Simulation summary

RhCdAuZn₃ in I4/mmm
functional: r2SCAN
N(E) within ~0.4 eV of E_F: 0.272 states/eV per atom
ω_max(Γ) of the simulation cell: 235.9 cm-1
mixing energy relative to RhAu₂Zn₃ and RhCd₂Zn₃ in the P4/mmm structure: -23.84 meV atom⁻¹

tetragonal CsAgCl₂
functional: PBEsol
remark: without LO-TO splitting
top zone-centre optical mode: 228 cm-1